Simulation summary

Within HISS, I substituting for Te (site 2 of 2) in a sheet of Mo5S7SeTe2 (16.7% I) (remark: doubtful) is found to have an electron affinity χ of 4.21 eV.

An isolated sheet of ZrTi2Sn2Se10 was studied in PBEsol, where its electron affinity χ equals 5.39 eV.